{"formula": "diamond (C)", "case": "S_{C}, charge -1, spin 1/2, about C2v symmetry, nucleus: C with 3 C at 1.52 to 1.53 Å and 1 S at 1.79 Å, 1.79 Å from the atom with the most spin, mean of 2 alike", "xc": "PBEsol on HSE06 geometries", "remark": "probably depends on the cell's size", "A_iso(¹³C) [MHz]": 138, "b(¹³C) (where A∥ = a + 2b) [MHz]": 6.27, "atomic spin population (Voronoi partitioning) [electrons]": 0.072}